r2SCAN gives CdBO2F [Cmc21] a magnetic moment per atom of 0.00 μB per atom.
HSE06 gives BaInSn [P6_3mc] a magnetic moment per atom of 0.00 μB per atom.
r2SCAN predicts that RbPd3Bi4 [P-3m1] has a magnetic moment per atom of 0.00 μB per atom.
r2SCAN+rVV10 predicts that La2SiICl [C2/m] has a magnetic moment per atom of 0.00 μB per atom.
r2SCAN gives Mg4Pt5ZnGe5 [Pnma] a magnetic moment per atom of 0.00 μB per atom.
r2SCAN+D4 predicts that GaICl4 [C2/c] has a magnetic moment per atom of 0.00 μB per atom.
r2SCAN predicts that CsLaNb2O7 [Pmc2_1] has a magnetic moment per atom of 0.00 μB per atom.
r2SCAN+rVV10 predicts that Bi6O4S5 [I4/mmm] has a magnetic moment per atom of 0.00 μB per atom.
r2SCAN+rVV10 gives defect chalcopyrite HgGa2S4 [I-4] a magnetic moment per atom of 0.00 μB per atom.
r2SCAN+rVV10 predicts that PdTl [P6/mmm] has a magnetic moment per atom of 0.00 μB per atom.
r2SCAN predicts that Na3TmHg2Pb2 [R-3m] (remark: 4f moments left out) has a magnetic moment per atom of 0.00 μB per atom.
r2SCAN+rVV10 gives Li2Se2 [P6_3/mmc] a magnetic moment per atom of 0.00 μB per atom.